According to SCAN, B4N3As [P3m1, #156] ((0001) plane strained biaxially by +2.4%) has a density of electronic states g(E) within roughly 0.2 eV on either side of the Fermi level of 0.101 states/eV per atom.

According to HSE06, MgRuCoSi [F-43m, #216] has a density of electronic states g(E) within roughly 0.2 eV on either side of the Fermi level of 0.247 states/eV per atom and a mean magnitude of the group velocity on the Fermi surface of 8.976 10⁵ m/s.

At the MN12-SX level, BaSi2 [P6/mmm, #191] shows a density of electronic states g(E) within roughly 0.2 eV on either side of the Fermi level of 0.509 states/eV per atom and a mean magnitude of the group velocity on the Fermi surface of 6.578 10⁵ m/s.

At the PBEsol level, Zr4AlC2P [P-6m2, #187] shows a density of electronic states g(E) within roughly 0.2 eV on either side of the Fermi level of 0.462 states/eV per atom, a shear modulus (VRH average) of 98.18 GPa, a polycrystalline Young's modulus (Hill) of 241.6 GPa, a stiffness matrix element C11 of 271.1 GPa, a stiffness matrix element C12 of 81.14 GPa and a stiffness matrix element C13 of 95.21 GPa.

At the optB88-vdW level, TaReS2Se2 [P3m1, #156] shows a density of electronic states g(E) within roughly 0.2 eV on either side of the Fermi level of 0.768 states/eV per atom, a shear modulus (VRH average) of 21.81 GPa, a polycrystalline Young's modulus (Hill) of 57.25 GPa, a stiffness matrix element C11 of 139.6 GPa, a stiffness matrix element C12 of 82.27 GPa and a stiffness matrix element C13 of 6.94 GPa.

According to BEEF-vdW, ZrAl2Ga [P4/mmm, #123] has a density of electronic states g(E) within roughly 0.2 eV on either side of the Fermi level of 0.456 states/eV per atom and a mean magnitude of the group velocity on the Fermi surface of 7.184 10⁵ m/s.

According to r²SCAN, PtCuPTe2 [Cmc21, #36] has a density of electronic states g(E) within roughly 0.2 eV on either side of the Fermi level of 0.204 states/eV per atom.

At the MS1 level, BaAgSn [Imm2, #44] shows a density of electronic states g(E) within roughly 0.2 eV on either side of the Fermi level of 0.312 states/eV per atom.

According to r²SCAN-L, NbRhCu4 [F-43m, #216] (at 6 GPa) has a density of electronic states g(E) within roughly 0.2 eV on either side of the Fermi level of 0.312 states/eV per atom.

At the r²SCAN level, V2C [R-3m, #166] (at the lattice parameters of Mo2C) shows a density of electronic states g(E) within roughly 0.2 eV on either side of the Fermi level of 0.971 states/eV per atom, a mean magnitude of the group velocity on the Fermi surface of 1.926 10⁵ m/s, a Drude ħω_p (rms average over x, y and z) of 2.482 eV, a basal-plane Drude plasma energy ħω_p of 2.304 eV, a Drude plasma energy ħω_p along the c axis of 2.805 eV and an orientation-averaged ρλ product of 15.05 10⁻¹⁶ Ω m².

According to PBEsol, MgCd2Sn [P4/mmm, #123] (at the lattice parameters of MgAg2Sn) has a density of electronic states g(E) within roughly 0.2 eV on either side of the Fermi level of 0.335 states/eV per atom, a mean magnitude of the group velocity on the Fermi surface of 12.47 10⁵ m/s, a Drude ħω_p (rms average over x, y and z) of 9.314 eV, a basal-plane Drude plasma energy ħω_p of 9.174 eV, a Drude plasma energy ħω_p along the c axis of 9.588 eV and an orientation-averaged ρλ product of 8.106 10⁻¹⁶ Ω m².

According to HSE06, ordered Sn1.5Si1.5C [P3m1, #156] has a density of electronic states g(E) within roughly 0.2 eV on either side of the Fermi level of 0.274 states/eV per atom.